First-principles data

SevenNet-l3i5+D3(BJ) (machine-learned potential) run on LiBiOSe (P4/nmm), -2.25% biaxial strain in (001), no Poisson relaxation finished: ΔE vs. the undeformed cell = 11.98 meV per atom, average of the two in-plane principal stresses (tension taken as positive) = -5.125 GPa
SOGGA run on IrAgCu2Al4 (P3m1) finished: formation energy from the elements = -0.34 eV atom⁻¹